Computed values

compound	space group	case	functional	result
δ-titanium dihydride	Fm-3m	(110) surface plane, slab thickness = 14.1 Å	PET-MAD-S 1.6 (machine-learned potential)	E_surf 1.55 J/m2
Zn2SSe	P3m1	-	PET-OMat-S (machine-learned potential)	formation energy from the elements -0.75 eV atom⁻¹
PtGe2	Pnnm	(010) surface, 12.4 Å film	SevenNet-l3i5 (machine-learned potential)	E_surf 0.85 J/m2
orthorhombic Ga3Al2Sb5	Imm2	(100) surface plane, slab thickness = 8.7 Å	PET-OMAD-S (machine-learned potential)	E_surf 0.55 J/m2
TiTaGe2Si2	F222	-	SevenNet-l3i5 (machine-learned potential)	bulk modulus 153 GPa
trigonal TiMoC	P3m1	(11-20) surface plane, slab thickness = 4.5 Å	DFT-PBE	mean density of states in a window of roughly ±0.2 eV centred on E_F 0.845 states/eV per atom
trigonal InGaSbAs	P3m1	-	PET-MAD-S 1.6 (machine-learned potential)	atomic volume 28.8 Å³ per atom
trigonal In4TeSeS2	P3m1	-	PET-OMat-S+D3(BJ) (machine-learned potential)	bulk modulus 29 GPa